Th<sub>2</sub>AsS (P6<sub>3</sub>/mmc, hexagonal); DFT (r2SCAN); resistivity ρ at 300 K 28.6 uOhm cm